Within r²SCAN+rVV10 on rev-vdW-DF2 geometries, an ordered monolayer of the carboxylic acid C19H38O2 (R-COOH → RCOO* + H*, R = octadecyl, H* on a surface anion) on pristine (10-10) face of GaN (3.04 molecules per nm², 1 per cell) (remark: this kind of calculation missed its lab check; such changes were mostly too negative) is found to have a coating-induced work function change Δφ from the vacuum level shift under flat-band conditions of -1.26 eV.
ferroelectric orthorhombic (Pca2_1) ZrO2 with 1.56% uncompensated oxygen vacancies (per O site) (clamped to the polar phase's (111) plane at 0% biaxial strain, in its own lowest orientation, Zr32O63 cell) was studied in r²SCAN+rVV10, where its Bader charge of Zr (average) equals 2.65 e and its Bader charge of O (average) equals -1.35 e.
The reaction O-H* + WF6 → O-WF5* + HF (first ligand exchange) on dried amorphous SiO2, with strained, exposed Si and 1.4 free OH per nm² (1.45 nm² cell) was studied in HSE06-D3(BJ)//r²SCAN+rVV10 with a ωB97M-V cluster correction (remark: r2SCAN+rVV10 missed its lab check on barriers; one patch of a glass that a learned potential made), where its saddle-point energy relative to the reactant asymptote equals 0.33 eV and its reverse barrier height measured from the adsorbed product state equals 1.12 eV.
Within HSE06 on r²SCAN geometries, the F-43m InSb host with magnesium incorporated at 3.12% of the indium lattice positions (4.5×10²⁰ cm⁻³) (periodic array of neutral dopants, at the undoped r2SCAN+rVV10 lattice, no spin-orbit coupling) (remark: not checked against measurements) is found to have a hole Fermi energy measured down from the top of the valence band of 0.199 eV and a conduction band minimum relative to the Fermi level of 0.563 eV.
Within transition-state theory on HSE06-D3(BJ)//r²SCAN+rVV10, the reaction OH* + tBuOH → OtBu* + H2O (surface group's replacement) on hydroxylated monoclinic HfO2(-111), with 2.3 terminal OH and 2.3 bridging OH per nm² (1.31 nm² cell) (remark: not checked against measurements; a lower path may exist; the barrier may be largely the molecule's release from another site; the products lie above the transition state) is found to have a lg(k/s⁻¹) for passage over the barrier from the adsorbed state at 100 °C of 8.1, a lg(k/s⁻¹) for passage over the barrier from the adsorbed state at 200 °C of 9.2, a lg(k/s⁻¹) for passage over the barrier from the adsorbed state at 300 °C of 9.9 and a lg(k/s⁻¹) for passage over the barrier from the adsorbed state at 400 °C of 10.4.
SiIOH* dissociation to SiOH* and I* on Mo/Si-terminated t-MoSi2(110) was studied in r²SCAN+rVV10//rev-vdW-DF2 (remark: the same calculation in rev-vdW-DF2 missed its lab check; the saddle has no imaginary mode on a rigid slab; the top lies below the separated reactants or products), where its activation barrier relative to the adsorbed reactant equals -0.01 eV.
Ge(111), with one H on each top Ge atom, after adsorbing 0.8 HCl per nm² (1.25 nm² cell) was studied in r²SCAN+rVV10 (remark: a rebuilt layer, which a real surface needn't reach), where its mean Bader charge of added Cl bonded to 1 Ge equals -0.58 e and its mean Cl-Ge bond length for added Cl bonded to 1 Ge equals 2.214 Å.
Within r²SCAN molecular dynamics, the recoil ejection of SiH2F from the surface of HF-treated Si(111) (starting termination of one H per top Si, uptake of 3.5 HF per nm²) (kick along the outward normal to the group SiH2F as a whole, which has 1 Si-Si bond to the surface and whose Si lies 0.64 Å below the highest atom, 1.15 nm² cell at 0 K) (remark: this method missed its lab check on differences between elements' cohesive energies; the threshold for a recoil of one of its atoms alone could be quite different) is found to have a threshold energy for recoil ejection of 4.61 eV and a minimum recoil energy for ejection over the removal energy at frozen geometry of 1.54.